Calculated properties

[EAM (force field)] Ni2AgCu2 intermetallic [I4mm]: Hill shear modulus = 37.06 GPa, E_Hill = 100.4 GPa, c11 = 170.1 GPa, c12 = 60.07 GPa, c13 = 106.3 GPa, c33 = 161.1 GPa
[PET-OMAD-S (machine-learned potential)] Zn6MgSe5Te2 [R3m]: Hill shear modulus = 23.06 GPa, E_Hill = 60.56 GPa, c11 = 89.04 GPa, c12 = 37.78 GPa, c13 = 32.73 GPa, c33 = 102.7 GPa
[MACE-MPA-0 (machine-learned potential)] CuInSiTe4 [I-4]: Hill shear modulus = 14.17 GPa, E_Hill = 36.28 GPa, c11 = 38.39 GPa, c12 = 16.56 GPa, c13 = 24.42 GPa, c33 = 43.82 GPa
[DFT-r2SCAN] ZrBa2O2Se2 [I4/mmm], at the lattice parameters of Sr2ZrO2Se2: Hill shear modulus = 53.35 GPa, E_Hill = 137.3 GPa, c11 = 228.9 GPa, c12 = 121.7 GPa, c13 = 40.32 GPa
[PET-OMat-S (machine-learned potential)] Ti3Co2PdSi3 [Cm]: Hill shear modulus = 54.18 GPa, E_Hill = 143.8 GPa, Poisson's ratio (Voigt–Reuss–Hill average) = 0.327, longitudinal sound velocity vl (polycrystalline) = 6.135 km s⁻¹, isotropic aggregate VS = 3.112 km s⁻¹, elastic Debye temperature θD = 421.9 K
[PET-OMAD-S (machine-learned potential)] Sr2InAg4Ga3 intermetallic [P-4m2]: Hill shear modulus = 19.39 GPa, E_Hill = 52.51 GPa, c11 = 85.55 GPa, c12 = 32.99 GPa, c13 = 56.80 GPa, c33 = 82.18 GPa
[PET-OMAD-S (machine-learned potential)] YPd2Al3 intermetallic [P6/mmm]: Hill shear modulus = 64.25 GPa, E_Hill = 161.6 GPa, c11 = 181.4 GPa, c12 = 61.96 GPa, c13 = 72.03 GPa, c33 = 237.0 GPa
[PET-OMat-S (machine-learned potential)] Cd2HgSSe2 [Imm2]: Hill shear modulus = 15.03 GPa, E_Hill = 40.62 GPa, Poisson's ratio (Voigt–Reuss–Hill average) = 0.351, longitudinal sound velocity vl (polycrystalline) = 3.336 km s⁻¹, isotropic aggregate VS = 1.597 km s⁻¹, elastic Debye temperature θD = 174.2 K
[SevenNet-0 (machine-learned potential)] CoAg2Cu intermetallic [P4/mmm]: Hill shear modulus = 26.42 GPa, E_Hill = 72.80 GPa, c11 = 168.1 GPa, c12 = 54.02 GPa, c13 = 83.86 GPa, c33 = 117.1 GPa
[PET-OMat-S (machine-learned potential)] Sc6IrCo [I4/mmm]: Hill shear modulus = 34.30 GPa, E_Hill = 88.34 GPa, c11 = 116.8 GPa, c12 = 59.23 GPa, c13 = 52.73 GPa, c33 = 78.36 GPa
[PET-OMat-S (machine-learned potential)] chromium titanium niobium nitride (Cr2TiNbN4) [Cm]: Hill shear modulus = 128.1 GPa, E_Hill = 324.1 GPa, Poisson's ratio (Voigt–Reuss–Hill average) = 0.265, longitudinal sound velocity vl (polycrystalline) = 7.832 km s⁻¹, isotropic aggregate VS = 4.431 km s⁻¹, elastic Debye temperature θD = 691.1 K
[DFT-r2SCAN] magnesium aluminum hafnium oxide (MgAl2HfO6) [R3]: Hill shear modulus = 112.5 GPa, E_Hill = 284.1 GPa, c11 = 399.4 GPa, c12 = 170.8 GPa, c13 = 98.77 GPa
[PET-OMat-S (machine-learned potential)] TaCr2CN2 [P3m1]: Hill shear modulus = 203.9 GPa, E_Hill = 504.2 GPa, c11 = 563.4 GPa, c12 = 166.9 GPa, c13 = 155.2 GPa, c33 = 819.6 GPa
[SevenNet-0 (machine-learned potential)] Ba4Co2AuZn [P-6m2]: Hill shear modulus = 2.88 GPa, E_Hill = 7.90 GPa, c11 = 13.72 GPa, c12 = 7.34 GPa, c13 = 7.55 GPa, c33 = 23.16 GPa
[MACE-MPA-0 (machine-learned potential)] IrCu4Al5 intermetallic [C2/m]: Hill shear modulus = 69.44 GPa, E_Hill = 177.2 GPa, Poisson's ratio (Voigt–Reuss–Hill average) = 0.276, longitudinal sound velocity vl (polycrystalline) = 5.773 km s⁻¹, isotropic aggregate VS = 3.211 km s⁻¹, elastic Debye temperature θD = 438.3 K
[EAM (force field)] PdCu4 intermetallic [Immm]: Hill shear modulus = 31.79 GPa, E_Hill = 88.08 GPa, Poisson's ratio (Voigt–Reuss–Hill average) = 0.385, longitudinal sound velocity vl (polycrystalline) = 4.223 km s⁻¹, isotropic aggregate VS = 1.825 km s⁻¹, elastic Debye temperature θD = 264.2 K